Q: What does r²SCAN+rVV10 give for a freestanding ZrO$_{2}$ membrane with (001) faces and 6 cation layers, derived from the centrosymmetric Pbcn polymorph (reference cell for hkl: 5.0 × 5.6 × 5.2 Å, adsorbate loading per face: 1 H$_{2}$O per 28 Å²) (remark: not checked against measurements; the Pbcn crystal isn't quite a minimum; it may have no barrier to the lower form; sensitive to the arrangement of H; only metastable; the k-mesh can miss a band edge)?
A: The average bulk-based EA of the two surfaces is 1.74 eV.

Task: estimate the HSE06 on r²SCAN+rVV10 geometries result for a free-standing (001) film of 6 cation layers cut from monoclinic (P21/c) Hf0.5Zr0.5O2 (Hf and Zr in alternate planes, with 2 HF taken up on each face per 27 Å² cell) (remark: not checked against measurements; sensitive to the arrangement of H; the k-mesh can miss a band edge).
Answer: electron affinity E$_{ea}$ of the termination with the higher vacuum energy, using the bulk conduction band edge 3.38 eV and bulk-referenced electron affinity (lower-vacuum-level side) 2.08 eV

Task: estimate the r²SCAN+rVV10 result for an M-phase (P21/c) HfO$_{2}$ (110) film with 8 layers of metal ions and vacuum on both sides (3 HCl adsorbed on each surface per 38 Å² cell) (remark: not checked against measurements; some molecules are loosely bound and turn easily; sensitive to the arrangement of H; the k-mesh can miss a band edge).
Answer: electron affinity E$_{ea}$ of the termination with the higher vacuum energy, using the bulk conduction band edge 4.25 eV and bulk-referenced electron affinity (lower-vacuum-level side) 4.22 eV